DFT results

Formula	Symmetry	Theory	Linear dichroism in S K-edge XAS [Mb]	E_CBM − E_peak for the first S K-edge XANES peak (BSE) [eV]
monoclinic AuKO₈S₂	C2/c	BSE on r²SCAN	0.88	-2.4
Zn5Al2S8	I-4m2	BSE on r²SCAN	0.04	-0.4
InSiS3	R-3	BSE on r²SCAN	0.09	0.1
monoclinic Ag₂HgS₂Se₂Sn	C2	BSE on r²SCAN	0.18	-0.9
tetragonal AlAu₂BS₄	I4̄	BSE on r²SCAN	0.05	-0.9
Bi4SnS7	P-3m1	BSE on r²SCAN	0.22	-0.9
tetragonal CdS₄Zn₃	I4̄2m	BSE on r²SCAN	0.02	-1.1
KAg3S2	Fd-3m	BSE on r²SCAN	0.00	-0.1
SiTeS	C2/m	BSE on r²SCAN	0.45	-0.8
W3MoS8	P-6m2	BSE on r²SCAN	0.36	0.0
glaserite tripotassium sodium disulfate	-	BSE on r²SCAN	0.53	2.5
tetragonal Ag₂AlBS₄	I4̄	BSE on r²SCAN	0.08	-0.5
orthorhombic AgK₂NbS₄	Fddd	BSE on r²SCAN	0.06	1.6
chalcopyrite copper gallium sulfide	-	BSE on r²SCAN	0.05	-0.1
orthorhombic AlCuSSe	I2₁2₁2₁	BSE on r²SCAN	0.07	-0.7
rhombohedral ZnS (zinc sulfide)	R3m	BSE on r²SCAN	0.04	-0.9
monoclinic CdEr₄S₇	Cm	BSE on r²SCAN	0.15	-2.9
monoclinic CdCu₂SSnTe₃	Cm	BSE on r²SCAN	0.39	0.0
NaTlS3	Cm	BSE on r²SCAN	0.61	1.4
orthorhombic BaPdS₂	Cmcm	BSE on r²SCAN	0.23	0.3
LuCuS2	P3m1	BSE on r²SCAN	0.04	-2.5
tetragonal AgBaFS	P4/nmm	BSE on r²SCAN	0.29	0.1
Cu2GaBS4	I-4	BSE on r²SCAN	0.10	0.6
monoclinic AgAlSSe	Cc	BSE on r²SCAN	0.09	-1.0
orthorhombic BiOS	Cmce	BSE on r²SCAN	0.45	0.4